With r2SCAN meta-GGA, we obtain for wurtzite Al0.75Sc0.25N with compensating vacancies on 4.17% of the cation sites and compensating vacancies on 4.17% of the N sites (stress-free, one quasi-random Al34Sc12N46 cell, single domain) a second-order elastic constant C11 of 289 GPa, a second-order elastic constant C12 of 139 GPa, a second-order elastic constant C13 of 108 GPa, a second-order elastic constant C33 of 174 GPa and a second-order elastic constant C44 of 97 GPa. With DFT (PBEsol), we obtain for the wurtzite polymorph of AlN with P substituting for 8.33 of every 100 anions (relaxed lattice, Al48P4N44 simulation cell, single ferroelectric domain) (remark: not checked against measurements) a second-order elastic constant C11 of 339 GPa, a second-order elastic constant C12 of 129 GPa, a second-order elastic constant C13 of 96 GPa, a second-order elastic constant C33 of 333 GPa and a second-order elastic constant C44 of 98 GPa. Calculations on wurtzite Al0.67Sc0.33N with Ga on 16.7% of the cation sites ((0001) film at +2% biaxial strain, one quasi-random Al24Sc16Ga8N48 cell, single domain) with r2SCAN+rVV10 (remark: not checked against measurements) yield a second-order elastic constant C11 of 289 GPa, a second-order elastic constant C12 of 137 GPa, a second-order elastic constant C13 of 126 GPa, a second-order elastic constant C33 of 174 GPa and a second-order elastic constant C44 of 110 GPa. Calculations on Pca2₁ Hf0.5Zr0.5O2 with 6.25% Gd on cation sites, compensated by vacancies on 1.56% of O sites ((111)-oriented film, ε = +3% (biaxial), one Hf15Zr15Gd2O63 special quasirandom structure, monodomain, x1 along the long cell axis, x3 along P referenced to fluorite) with DFT (PBEsol) (remark: not checked against measurements) yield a second-order elastic constant C11 of 219 GPa, a second-order elastic constant C22 of 323 GPa, a second-order elastic constant C33 of 333 GPa, a second-order elastic constant C23 of 88 GPa, a second-order elastic constant C13 of 51 GPa and a second-order elastic constant C12 of 62 GPa.